r2SCAN meta-GGA run on Al at the Σ11 (113)[1-10] symmetric tilt grain boundary in fcc Rh, substituting for Rh 2.3 Å from the boundary plane, one solute atom per 0.84 nm² (remark: this method missed its lab check) finished: dopant or impurity segregation energy, bulk Rh substitutional site as zero (negative if trapped) = 0.06 eV